Computed values

DFT-r2SCAN gives Mo diffusing along the Rh(111)/TiN(111) CSL interface (Ti termination) (matched at 16:13 surface cells, rotated by 13.9°, TiN strained by -0.4% and -0.4%) (remark: this method missed its lab check; an idealized interface; metastable, as the host can rebuild around the defect) a migration barrier of the pair of substitutional Mo and a vacancy on Rh sites (along [-101]) of 2.30 eV and a migration barrier of the pair of substitutional Mo and a vacancy on Rh sites (along [1-21]) of 2.30 eV.